First-principles data

[PBEsol ΔSCF on r²SCAN+rVV10 geometries] SiO2(101) (α-cristobalite, single SiOH: 4.9 nm⁻²), C atom (in C6H20HfN3O3Zr; bonded to 3 H and N; one of 6 alike) of the adsorbed product of the step Hf-O-H* + Zr(NMe2)4 → Hf-O-Zr(NMe2)3* + HNMe2 (earlier: HfCl4 binds at O-H and loses Cl as HCl, then H2O replaces the grafted group's Cl with OH, releasing HCl (three times)), coverage 0.61 per nm² (remark: not checked against measurements; the product may have lower forms): ΔBE(C 1s) relative to C bound to 3 H and N in Zr(NMe2)4(g) = -0.25 eV